First-principles data

compound  case  functional  remark  quadrupole coupling C_Q of ¹⁷O [MHz]  field-gradient asymmetry η
amorphous form of InGaZnO₄  O atom (bonded to 1 In and 2 Ga; 2.50 Å from the defect) at interstitial H (charge +1; as a hydroxyl; nearest metals Zn at 2.2 Å, In at 2.5 Å, In at 2.6 Å, Ga at 2.6 Å and In at 2.7 Å)  r²SCAN  such values missed their lab check; a learned potential made the glass  4.91  0.25